Crystal; System; Functional; Remark; Energy of mixing from Ta3Br8 and Ta3Cl8 as such sheets [meV/atom]
Ta3Br6Cl2; freestanding sheet; PET-OMAD-S (machine-learned potential); doubtful: the cell and its end members may not have kept one structure; 12.45